Simulation summary

With DFT-PBEsol, we obtain for the (101̄0) face of Sr₂YS₃ [P3̄m1, trigonal] (10.5 Å thick layer) an electronic density of states near the Fermi level (within about 0.2 eV) of 0.432 states/eV per atom. With rev-vdW-DF2, we obtain for a two-dimensional crystal of WMo₂ReS₈ [Cm, monoclinic] (2-layer) an electronic density of states near the Fermi level (within about 0.2 eV) of 0.511 states/eV per atom. With DFT-PBEsol, we obtain for a slab model of the (110) surface of LaYRhCu (~10 Å thick, outermost La replaced by Sc) (remark: doubtful) an electronic density of states near the Fermi level (within about 0.2 eV) of 0.974 states/eV per atom. Calculations on the (0 0 1) face of Rh₂Ni₃ [Immm, orthorhombic] (6.4 Å thick layer) with r2SCAN+rVV10 yield an electronic density of states near the Fermi level (within about 0.2 eV) of 1.088 states/eV per atom, a spin polarization P close to the Fermi level of -64.41 % and a max. atomic spin moment ms of 1.123 μB. With DFT-HSE06, we obtain for Sc₃Sb₂S [P3̄m1, trigonal] an electronic density of states near the Fermi level (within about 0.2 eV) of 0.267 states/eV per atom. Calculations on the (0 1 0) face of Y₇Pd₂S₂ [Imm2, orthorhombic] (7.4 Å thick layer) with r2SCAN+SOC yield an electronic density of states near the Fermi level (within about 0.2 eV) of 1.163 states/eV per atom. With DFT-r2SCAN, we obtain for the (1 0 0) face of MnPd₈ [I4/mmm, tetragonal] (8.2 Å thick layer) an electronic density of states near the Fermi level (within about 0.2 eV) of 1.002 states/eV per atom, a spin polarization P close to the Fermi level of -30.94 % and a max. atomic spin moment ms of 4.141 μB. With v2-sregTM, we obtain for the (1 0 0) face of MgAg₂Cu [I4̄m2, tetragonal] (5.9 Å thick layer) an electronic density of states near the Fermi level (within about 0.2 eV) of 0.381 states/eV per atom. With DFT-r2SCAN, we obtain for the (110) surface of ScAgZn2 [Fm-3m] (13.5 Å film) an electronic density of states near the Fermi level (within about 0.2 eV) of 0.366 states/eV per atom. With DFT-PBEsol, we obtain for the (010) surface of In2CrTeO8 [Cmmm] (10.3 Å film) an electronic density of states near the Fermi level (within about 0.2 eV) of 0.307 states/eV per atom, a spin polarization P close to the Fermi level of 95.73 % and a max. atomic spin moment ms of 1.860 μB. Calculations on the (1 0 1) face of RhPd₄Zn₅ [P4/mmm, tetragonal] (5.9 Å thick layer) with DFT-HSE06 yield an electronic density of states near the Fermi level (within about 0.2 eV) of 0.276 states/eV per atom. Calculations on the (112̄0) face of MnIr₃ [P6̄m2, hexagonal] (8.0 Å thick layer) with DFT-PBEsol (remark: doubtful) yield an electronic density of states near the Fermi level (within about 0.2 eV) of 1.139 states/eV per atom, a spin polarization P close to the Fermi level of 12.14 % and a max. atomic spin moment ms of 3.377 μB. Calculations on the (0 0 1) face of Nb₃WMo₂ [Imma, orthorhombic] (20.3 Å thick layer) with DFT-r2SCAN yield an electronic density of states near the Fermi level (within about 0.2 eV) of 0.724 states/eV per atom. With r2SCAN+rVV10, we obtain for NbRh₂Al [P4/mmm, tetragonal] an electronic density of states near the Fermi level (within about 0.2 eV) of 0.507 states/eV per atom and a Fermi-surface average of vF of 6.079 10⁵ m/s. With DFT-HSE06, we obtain for the (0001) surface of WPt3 [P63/mmc] (9.2 Å film) an electronic density of states near the Fermi level (within about 0.2 eV) of 0.350 states/eV per atom. With r2SCAN+SOC, we obtain for AuGa [P6₃/mmc, hexagonal] an electronic density of states near the Fermi level (within about 0.2 eV) of 0.322 states/eV per atom and a Fermi-surface average of vF of 10.84 10⁵ m/s.